- BaGa3, (10-11) film, about 7 Å thick, with Al for the outermost Ga: SOGGA work function 3.54 eV
- tetragonal TiNb4Ge3(1 0 1) surface (space group I4/mcm), 6.7 Å thick layer: r2SCAN work function 3.94 eV
- CaLa (space group P4/nmm), (110) surface, 10.5 Å film: WC work function 1.73 eV
- cubic CaMgGa2(1 1 0) surface (space group Fm-3m), 9.8 Å thick layer: r2SCAN (remark: doubtful) work function 3.33 eV
- Au2Cu3In (space group P-62m), (10-10) surface, 4.2 Å film: optPBE-vdW work function 4.86 eV
- CaLa2Zn (space group P4mm), (110) surface, 12.9 Å film: HSE06 work function 2.84 eV
- L10 VRh(1 0 1) surface, 10.8 Å thick layer: PBEsol (remark: doubtful: the cells may differ in a second way, such as a distortion that only some of them made, so their differences needn't come from the stated change) work function 4.55 eV
- orthorhombic In2AlSb3(0 1 0) surface (space group Pmmn), 11.7 Å thick layer: WC work function 4.13 eV
- tetragonal CaZrIr2Al(1 0 0) surface (space group I-4m2), 4.2 Å thick layer: vdW-DF3-opt1 work function 3.57 eV
- monoclinic Ta5Mo(1 0 0) surface (space group C2/m), 9.8 Å thick layer: HSE12 work function 3.73 eV
- Ni2Cu2Al3 (space group R3m), (11-20) surface, 6.7 Å film: r2SCAN+rVV10 work function 4.39 eV
- hexagonal Y2Pt3Cu(10-10) surface (space group P63/mmc), 9.4 Å thick layer: r2SCAN+SOC work function 3.50 eV
- orthorhombic Ta2Ni2GeSi(0 1 0) surface (space group Pmc21), 21.2 Å thick layer: HSE06 work function 4.32 eV
- CoV, (110) thin film, approx. thickness 10 Å, Fe instead of the outermost Co: PBEsol (remark: doubtful) work function 4.79 eV
- tetragonal MgHfZrZn(1 1 0) surface (space group P4mm), 6.5 Å thick layer: PBEsol work function 3.70 eV
- YScGe2 (space group Pmc21), (010) surface, 16.7 Å film: BLYP work function 3.18 eV
- orthorhombic BaIn2Ga(0 1 0) surface (space group Amm2), 10.1 Å thick layer: r2SCAN work function 3.50 eV
- LaAuAs (space group P63/mmc), (11-20) surface, 4.4 Å film: r2SCAN work function 3.99 eV
- orthorhombic TaNb3C2(0 1 0) surface (space group Pmn21), 10.9 Å thick layer: HSE06 work function 3.10 eV
- rhombohedral Sc4Rh2CuZn(10-10) surface (space group R-3m), 3.9 Å thick layer: WC work function 2.61 eV
- TiPdNiAl (space group F-43m), (110) surface, 6.4 Å film: r2SCAN work function 4.25 eV
- Au2Ag3, (100) film, about 10 Å thick: SG4 work function 4.66 eV
- MgAg2Cu (space group I-4m2), (100) surface, 5.9 Å film: v2-sregTM work function 4.12 eV
- ScInTe2, (10-10) thin film, thickness t ≈ 11 Å (ordered-cell indices): r2SCAN work function 3.75 eV